Simulation summary

TiSiC2 in P-4m2, -1.5% axial strain along [110] at fixed cross-section | HSEsol | calculated energy band gap 1.5 eV